Computed values

At the DFT (PBE) level, half-Heusler ScPdSb ((110)-plane biaxial strain: +2.25%) (remark: without LO-TO splitting) shows a highest-frequency Γ mode without LO–TO splitting of 202 cm^-1. At the DFT (PBEsol) level, HfWN₂ (#187) (remark: without LO-TO splitting) shows a highest-frequency Γ mode without LO–TO splitting of 605 cm^-1. According to SevenNet-0 (machine-learned potential), InGa₃Al₂Sb₆ (#156) (remark: without LO-TO splitting) has a highest-frequency Γ mode without LO–TO splitting of 279 cm^-1. At the MACE-MPA-0 (machine-learned potential) level, CsRbI₂ (#164) (remark: without LO-TO splitting) shows a highest-frequency Γ mode without LO–TO splitting of 75 cm^-1. According to r2SCAN meta-GGA, Th₂Ag (#140) (remark: without LO-TO splitting) has a highest-frequency Γ mode without LO–TO splitting of 149 cm^-1. According to PET-OMat-S (machine-learned potential), Pd₂MnPt₃Ni₂ (#65) (remark: without LO-TO splitting) has a highest-frequency Γ mode without LO–TO splitting of 224 cm^-1. According to PET-MAD-S 1.6 (machine-learned potential), delta-TiH₂ (#225) (uniaxially strained by -1.2% along [111]) (remark: without LO-TO splitting) has a highest-frequency Γ mode without LO–TO splitting of 1349 cm^-1. According to DFT (PBEsol), Cs₂LiSbI₆ (#225) ((001)-plane biaxial strain: +1.5%) (remark: without LO-TO splitting) has a highest-frequency Γ mode without LO–TO splitting of 232 cm^-1.